Simulation summary

Crystal, Case, Theory, Remark, Result
(101)-oriented alpha-cristobalite SiO₂ with 4.9 Q3 Si-OH surface sites per nm², "band of the Mo-Cl stretch of Cl bonded to Mo (mixed with the skeletal bend at Mo bonded to three Cl and two O; one mode per cell) at the reacting site after the step O-MoCl4* + H2O → O-MoCl3(OH)* + HCl (earlier: MoCl5 binds at O-H and loses Cl as HCl), 1.6 nm² per periodic cell", r2SCAN+rVV10, "such values missed their lab check in r2SCAN+rVV10; the product may have lower forms; less sure, as it couples to atoms that were held", harm. freq. 415 cm-1; harmonic frequency with H replaced by D 416 cm-1
"hydroxylated monoclinic HfO2(-111), with 2.3 terminal OH and 2.3 bridging OH per nm²", "band of the bend of OH bonded to two Hf (mixed with the Hf-O stretch of OH bonded to two Hf; the 5th highest in wavenumber of 5 such; one mode per cell) at the reacting site after the step (O)2HfCl2* + H2O → (O)2HfCl(OH)* + HCl (earlier: HfCl4 binds at O-H and loses Cl as HCl, then the grafted group loses Cl as HCl to another O-H), 1.3 nm² cell", r2SCAN+rVV10, such values missed their lab check in r2SCAN+rVV10; the product may have lower forms, harm. freq. 560 cm-1
otherwise hydrogen-terminated 4H-SiC(11-20) surface, "band of the umbrella of SiH3 bonded to C (mixed with the bend of SiH bonded to three C; one mode per cell) at the reacting site after the step SiH4(g) → SiH3* + H* (at two bonded surface atoms (bare Si and bare C)), 1.1 nm² per periodic cell", PBEsol, the product may have lower forms, harm. freq. 922 cm-1
otherwise H-covered Si(110), "gain peak (mostly the Si-H stretch of SiH bonded to three Si) in the infrared difference spectrum (after less before, reacting groups only, field normal to the surface, 20 cm-1 line width) of the step SiH2Cl* → SiH* + HCl(g) (at two bonded surface atoms (Si-SiH2Cl and Si-H)), 1.3 nm² cell", r2SCAN+rVV10, the product may have lower forms, harm. freq. 2145 cm-1